Simulation summary

formula; case; theory; remark; quadrupole coupling C_Q of ¹⁷O [MHz]
a-InGaZnO4; "O atom (bonded to 2 In and 2 Zn; 3.44 Å from the defect) at interstitial H (charge -1; as H on metal; nearest metals Zn at 1.6 Å, In at 2.0 Å, Zn at 2.5 Å, Zn at 2.5 Å and Ga at 3.0 Å)"; HSE06 on r²SCAN geometries; "such values missed their lab check; a learned potential made the glass; usually not the lowest form at this charge"; 2.30